Calculated properties

| compound | space group | system | method | remark | result |
|---|---|---|---|---|---|
| BaSc2Pt2 | I4/mmm | neutral Sc vacancy, 25-atom cell | r2SCAN | - | density of states within about 0.4 eV of the Fermi level 0.662 states/eV per atom |
| monoclinic ordered Sn0.5Ge6.5C | Cm, no. 8 | As atom occupying a Ge lattice site (AsGe) (site 1 of 13), 1 in every 39 substituted | r2SCAN | - | density of states within about 0.4 eV of the Fermi level 0.172 states/eV per atom |
| tetragonal Sc4CdGa11 | P4/mmm, no. 123 | mid pair | HSE06 | - | density of states within about 0.4 eV of the Fermi level 0.287 states/eV per atom |
| hexagonal RuCo5Cu2 | P-6m2, no. 187 | Ni atom occupying a Cu lattice site (NiCu), Ni doping level: 25% | r2SCAN | - | density of states within about 0.4 eV of the Fermi level 0.796 states/eV per atom; spin polarisation near the Fermi level -47.76 %; net spin moment of the cell 20.5 μB; largest spin moment on one atom 2.018 μB |
| tetragonal CaMgIn | I4/mmm, no. 139 | neutral H interstitial (H(i)), supercell size: 30 atoms | HISS | - | density of states within about 0.4 eV of the Fermi level 0.491 states/eV per atom |
| cubic YAg5 | F-43m, no. 216 | neutral Y antisite on the Ag site (YAg) (6-fold site), supercell size: 24 atoms | HISS | - | density of states within about 0.4 eV of the Fermi level 0.365 states/eV per atom |
| tetragonal Rh2AgZn3 | P4/mmm, no. 123 | neutral Ag antisite on the Zn site (AgZn) (next to 4 Ag, 4 Rh and 6 Zn), supercell size: 24 atoms | r2SCAN+SOC | - | density of states within about 0.4 eV of the Fermi level 0.347 states/eV per atom |
| rhombohedral La8P3NS3 | R-3m, no. 166 | Se atom occupying a S lattice site (SeS), 1 in every 6 substituted | HSE06 | - | density of states within about 0.4 eV of the Fermi level 0.524 states/eV per atom |
| tetragonal IrRh4Al5 | P4/mmm, no. 123 | neutral H interstitial (H(i)), supercell size: 40 atoms | PBEsol | - | density of states within about 0.4 eV of the Fermi level 0.351 states/eV per atom |
| NbRh3 | Pm-3m | - | WC | - | density of states within about 0.4 eV of the Fermi level 0.618 states/eV per atom |
| orthorhombic TiAuZnGa | Pmmm, no. 47 | Mg atom occupying a Zn lattice site (MgZn), 1 in every 8 substituted | r2SCAN | - | density of states within about 0.4 eV of the Fermi level 0.562 states/eV per atom |
| tetragonal SrRuP | P4/nmm, no. 129 | neutral Ru self-interstitial (Ru(i)), supercell size: 24 atoms | r2SCAN | - | density of states within about 0.4 eV of the Fermi level 0.499 states/eV per atom |
| orthorhombic Pd13In3 | Amm2, no. 38 | neutral Pd vacancy defect (VPd) (site 5 of 7), supercell size: 32 atoms | HISS | - | density of states within about 0.4 eV of the Fermi level 0.380 states/eV per atom |
| hexagonal TiCoSi | P-62m, no. 189 | Au atom occupying a Si lattice site (AuSi) (next to 6 Co and 3 Ti), 1 in every 9 substituted | r2SCAN | - | density of states within about 0.4 eV of the Fermi level 0.664 states/eV per atom |
| monoclinic Zr5GaSn2 | C2/c, no. 15 | - | r2SCAN+SOC | - | density of states within about 0.4 eV of the Fermi level 0.885 states/eV per atom |
| orthorhombic Cs2TaBrCl3I2 | Fmm2, no. 42 | - | PBEsol | doubtful: a missing or small moment may come from starting with too little spin, or none | density of states within about 0.4 eV of the Fermi level 0.757 states/eV per atom |
| hexagonal SrCuZn | P-62m, no. 189 | - | BEEF-vdW | - | density of states within about 0.4 eV of the Fermi level 0.591 states/eV per atom |
| monoclinic Zr8C3N5 | Cm, no. 8 | - | r2SCAN | - | density of states within about 0.4 eV of the Fermi level 0.250 states/eV per atom |
| triclinic In3Te2S2 | P-1, no. 2 | - | PBEsol | - | density of states within about 0.4 eV of the Fermi level 0.253 states/eV per atom |
| RuIrO4 | Cmmm | neutral Ir vacancy, 24-atom cell | PBEsol | - | density of states within about 0.4 eV of the Fermi level 0.539 states/eV per atom |
| tetragonal CrFe2Al | P4/mmm, no. 123 | neutral Al antisite on the Cr site (AlCr), supercell size: 32 atoms | PBEsol | - | density of states within about 0.4 eV of the Fermi level 1.008 states/eV per atom; spin polarisation near the Fermi level 10.24 %; net spin moment of the cell 2.189 μB; largest spin moment on one atom 0.560 μB |
| Pd12AgSn3 | P4/mmm | Sb substituting for Sn (site 1 of 2), 1 in 6 | r2SCAN+SOC | - | density of states within about 0.4 eV of the Fermi level 0.625 states/eV per atom |
| tetragonal Ti3PtO | I4/mcm, no. 140 | Zr atom occupying a Ti lattice site (ZrTi) (15-fold site), Zr doping level: 16.7% | optB86b-vdW | - | density of states within about 0.4 eV of the Fermi level 0.986 states/eV per atom |
| tetragonal Hf3MnIr2 | P4/mmm, no. 123 | - | WC | - | density of states within about 0.4 eV of the Fermi level 0.541 states/eV per atom |
| orthorhombic Mg2Pt5Sb | Pbam, no. 55 | neutral Mg antisite on the Sb site (MgSb), supercell size: 32 atoms | LDA | - | density of states within about 0.4 eV of the Fermi level 0.280 states/eV per atom |
| hexagonal Sc5Si3 | P6_3/mcm, no. 193 | Lu atom occupying a Sc lattice site (LuSc) (15-fold site), 1 in every 30 substituted | OFR2 | - | density of states within about 0.4 eV of the Fermi level 0.640 states/eV per atom |
| cubic Fe6NiGaN2 | Fm-3m, no. 225 | neutral Ni antisite on the Ga site (NiGa), supercell size: 40 atoms | PBEsol | - | density of states within about 0.4 eV of the Fermi level 1.093 states/eV per atom; spin polarisation near the Fermi level -23.51 %; net spin moment of the cell 40.98 μB; largest spin moment on one atom 1.710 μB |
| tetragonal Sc4Ru3Pd | P4/mmm, no. 123 | neutral Ru vacancy defect (VRu) (site 1 of 3), supercell size: 32 atoms | HISS | - | density of states within about 0.4 eV of the Fermi level 0.410 states/eV per atom |
| Ag2CuSnS4 | I-4 | - | HSE06 | - | density of states within about 0.4 eV of the Fermi level 0.498 states/eV per atom |
| Sc5Ru4Ga | P4/mmm | neutral Ru vacancy (site 2 of 2), 40-atom cell | r2SCAN | - | density of states within about 0.4 eV of the Fermi level 0.605 states/eV per atom |
| Cu3Sn | P63/mmc | Ta substituting for Cu, 1 in 18 | SCAN+rVV10 | doubtful: the cell isn't fully relaxed | density of states within about 0.4 eV of the Fermi level 0.309 states/eV per atom |
| tetragonal Sr2Pd3InSn4 | P-4m2, no. 115 | neutral Sn vacancy defect (VSn) (site 1 of 3), supercell size: 30 atoms | HSE06 | - | density of states within about 0.4 eV of the Fermi level 0.401 states/eV per atom |